First-principles data

Zr4FeN2 (Cmcm), no spin; HSE06; density of states within about 0.4 eV of the Fermi level 0.360 states/eV per atom
Hf4CdC3 (P63/mmc), keeping the Ti4CdC3 lattice; PBEsol; density of states within about 0.4 eV of the Fermi level 0.267 states/eV per atom
InBi2Se4 (Pbam), keeping the InBi2S4 lattice; r²SCAN; density of states within about 0.4 eV of the Fermi level 0.360 states/eV per atom
Mo4Rh8Co3Ni (Cm), +2% (010) biaxial strain; optB88-vdW; density of states within about 0.4 eV of the Fermi level 0.870 states/eV per atom; spin polarisation near the Fermi level -4.24 %; largest spin moment on one atom 0.667 μB
Pd3Pt3Ge8 (P2/m); r²SCAN; density of states within about 0.4 eV of the Fermi level 0.337 states/eV per atom
Sn3VSe3Te5 (P3m1); r²SCAN+rVV10; density of states within about 0.4 eV of the Fermi level 0.532 states/eV per atom; spin polarisation near the Fermi level 19.42 %; largest spin moment on one atom 2.002 μB
TaW2ReS8 (Cm), uniaxial strain ∥ [001]: +2%, transverse dimensions constant; rev-vdW-DF2; density of states within about 0.4 eV of the Fermi level 0.372 states/eV per atom; energy relative to the unstrained cell 4.357 meV/atom; uniaxial stress, positive in tension 3.971 GPa
Cu12Zn3Sn (P4/mmm), P = 8 GPa; PBEsol; density of states within about 0.4 eV of the Fermi level 0.275 states/eV per atom
Ni2Se3S (C2/m), +1.5% biaxial strain in the (010) plane; LDA; density of states within about 0.4 eV of the Fermi level 0.496 states/eV per atom
CoAuCuBi3 (P-3m1), -0.8% (11-20) biaxial strain; PBEsol; density of states within about 0.4 eV of the Fermi level 0.651 states/eV per atom; energy relative to the unstrained cell 1.110 meV/atom; mean in-plane stress, positive in tension -0.972 GPa
Nb3SnTe6 (P6322); vdW-DF-cx; density of states within about 0.4 eV of the Fermi level 0.496 states/eV per atom
Zr3Ti2Si3 (Cmcm), -0.5% (100) biaxial strain; r²SCAN; density of states within about 0.4 eV of the Fermi level 0.762 states/eV per atom
TiW2AlC2 (P63/mmc), +3% (0001) biaxial strain; LAK; density of states within about 0.4 eV of the Fermi level 0.435 states/eV per atom
Ti4S2Te3Se3 (Pm), keeping the W4S2Te3Se3 lattice; HSE06; density of states within about 0.4 eV of the Fermi level 0.394 states/eV per atom
Lu2Br5 (P21/m), -1.5% uniaxial deformation along [010]; rev-vdW-DF2 (remark: doubtful: the average over energy may be far from the value at the Fermi level itself, and can even change the other way); density of states within about 0.4 eV of the Fermi level 0.361 states/eV per atom
NbWCu2Al4 (C2); PBEsol; density of states within about 0.4 eV of the Fermi level 0.596 states/eV per atom